Simulation summary

Task: estimate the HSE06 result for BiO5SrV in P-1.
Answer: lattice constant a 5.878 Å, lattice constant b 7.108 Å and lattice constant c 7.199 Å